Calculated properties

Compound, Case, Theory, Remark, Change in the electron barrier on polarization switching (pointing away from the electrode minus toward it) [eV]
tetragonal P4mm PbTiO₃(001) ferroelectric capacitor with Pt(001) electrodes under short-circuit boundary conditions, "17 cation planes thick, ending in PbO, fcc Pt strained to fit the film, abrupt single-domain model, with Sr in place of all the outermost cations at its top interface, at the bottom electrode", PBEsol with a finer k-mesh on r²SCAN+rVV10 geometries, "the same calculation in r2SCAN+rVV10 missed its lab check; carriers spilled into the film in r2SCAN+rVV10, so barriers and fields reflect a pinned band edge, not the interface; includes any change in the interface's bonding", 0.22
a shorted capacitor of polar (Pca21) Hf0.5Zr0.5O2 (001) between W(110) electrodes, "8 cation planes thick, ordered alloy, bcc W strained to fit the film, abrupt single-domain model, polarization counted from cubic fluorite, with Ti in place of all the outermost cations at its top interface, at the bottom electrode", PBEsol on r²SCAN+rVV10 geometries, the same calculation in r2SCAN+rVV10 missed its lab check; includes any change in the interface's bonding, -0.23